DFT results

| Formula | Space group | System | Theory | Remark | Result | expt. |
|---|---|---|---|---|---|---|
| TlCuZn$_7$Be$_7$S$_{16}$ | Cm, No. 8 | - | r²SCAN | - | bulk modulus 82 GPa | - |
| A15 Ta$_3$Sn | - | - | r²SCAN | - | shear modulus 39 GPa; Young's modulus 110 GPa | - |
| Ca$_2$Sn$_3$GeP$_4$ | R$\bar{3}$m, No. 166 | - | HSE06 | - | calculated band gap 0.14 eV | - |
| Ge4TeSe3 | Pmn21 | - | r²SCAN+rVV10 | - | volume 24.2 Å³/atom | - |
| In | P-6m2 | - | r²SCAN+rVV10 | - | net magnetic moment 0.00 μB/atom | - |
| AlAsO$_4$ | P$\bar{1}$, No. 2 | ion: Cu, by: interstitial, directions: 1 | a search for hops corrected in HSE06 (with a learned potential, which alone relaxed some or all structures) | - | migration barrier for interstitial Cu along the easiest path, by HSE06 1.69 eV | - |
| SrCo2F6 | Cm | ion: F, by: vacancy, directions: 3 | a learned potential (on structures that it relaxed and DFT didn't) | - | migration barrier for F by vacancies in all three directions, by a learned potential 0.58 eV | - |
| Cu$_2$MgBeAl$_2$Te$_4$Se$_2$ | P2, No. 3 | - | HSE06 | - | calculated band gap 2.01 eV | - |
| Mg$_3$In$_{28}$CrN$_{32}$ | P3m1, No. 156 | - | r²SCAN | - | calculated band gap 0.45 eV | - |
| OsSi$_2$P$_4$ | P1, No. 1 | - | r²SCAN | - | shear modulus 110 GPa; Young's modulus 263 GPa | - |
| La3ThN4 | Pm-3m | - | r²SCAN | - | density 8.05 g/cm³; energy above competing phases 42 meV/atom; cohesive energy 6.20 eV/atom; states at Fermi level 0.19 per eV per atom | - |
| Ag$_{11}$MnGeAs$_3$Se$_{16}$ | Cm, No. 8 | - | HSE06 | - | calculated band gap 0.85 eV | - |
| Y$_3$AlO$_6$(120) | Pnma, No. 62 | - | r²SCAN | - | surface energy 1.39 J/m2 | - |
| Li3SrCaPN4 | P21 | (12-1) surface | r²SCAN | - | surface energy 0.93 J/m2 | - |
| AgCu$_2$SbSe$_4$(110) | I$\bar{4}$2m, No. 121 | - | r²SCAN | - | surface energy 0.30 J/m2 | - |
| Hf(CN$_2$)$_2$ | Pbcn, No. 60 | - | r²SCAN+rVV10 | - | formation energy -0.65 eV/atom | - |
| Os$_4$GeSi$_3$ | R$\bar{3}$m, No. 166 | - | r²SCAN | - | formation energy -0.20 eV/atom | - |
| RbNa$_9$Pt$_{14}$Cu$_5$Au | C2/m, No. 12 | - | PBEsol | - | shear modulus 52 GPa; Young's modulus 136 GPa | - |
| LiCuZnSiS$_4$ | I$\bar{4}$, No. 82 | - | r²SCAN | - | net magnetic moment 0.00 μB/atom | - |
| Cs$_2$Hg | P$\bar{3}$m1, No. 164 | - | r²SCAN+rVV10 | - | volume 69.9 Å³/atom | - |
| double perovskite Sr2CdWO6 | P21/c | - | HSE06 | - | calculated band gap 4.70 eV | - |
| La$_8$(CN$_2$)$_3$N$_6$(2$\bar{1}$$\bar{1}$2) | P$\bar{3}$1m, No. 162 | - | r²SCAN | on (2−1−12), C next to La, H to N | energy of CH4's fragments side by side in r2SCAN 0.01 eV | - |
| ThZr$_5$C$_3$N$_3$(001) | P2$_1$/m, No. 11 | - | r²SCAN | - | work function 1.77 eV | - |
| LiIrO3 | C2/m | - | r²SCAN | - | density 7.35 g/cm³; energy above competing phases 47 meV/atom; cohesive energy 4.68 eV/atom | - |
| BaLa$_7$As$_6$TeS | Pmmm, No. 47 | - | r²SCAN+rVV10 | - | bulk modulus 65 GPa | - |
| Tl$_{13}$Sb$_5$O$_2$(010) | P2/c, No. 13 | - | r²SCAN | on the second side of (010), O next to Sb, H to O | barrier to splitting adsorbed H2O in r2SCAN 0.51 eV; barrier to splitting gaseous H2O in r2SCAN 0.28 eV; energy of H2O's fragments side by side in r2SCAN -0.06 eV; transition-state energy for splitting H2O in r2SCAN 0.28 eV | - |
| BeSiN$_2$ | Pca2$_1$, No. 29 | neutral point defect V$_{N}$, in the nitrogen-rich limit | r²SCAN | - | formation energy 6.28 eV | - |
| Ba$_3$NiRu$_2$O$_9$ | P6$_3$/mmc, No. 194 | - | r²SCAN | - | volume 13.4 Å³/atom | - |
| Zr$_4$Ru$_3$Ag$_2$ | I4/mmm, No. 139 | - | r²SCAN | - | density 9.05 g/cm³; energy above competing phases 49 meV/atom; cohesive energy 5.72 eV/atom; states at Fermi level 0.57 per eV per atom | - |
| Zr$_3$Fe$_3$SiP$_2$ | P$\bar{6}$2m, No. 189 | - | r²SCAN | - | formation energy -0.95 eV/atom | - |
| rock-salt YN | Fm$\bar{3}$m, No. 225 | - | r²SCAN+rVV10 | - | density 5.87 g/cm³; energy above competing phases -345 meV/atom; cohesive energy 6.61 eV/atom | density 5.9 g/cm³ (cubic, theoretical (fully dense) density), cohesive energy 1197 kJ/mol (heats of formation) |
| ZrGa2Ge | Cmcm | (191) surface | r²SCAN | - | work function 4.24 eV | - |